- Rh2Te6O15 (space group R-3): HSE06+D3 cell volume per atom 13.5 Å^3/atom